Calculated properties

When HfTa4NbC6 (P3m1) is calculated with rMS-RPBEl, the ΔH$_{f}$ is -0.67 eV per atom.
We ran GLLB-SC on Si2Se3S (C2) and found that its electron effective mass is 0.51 m0.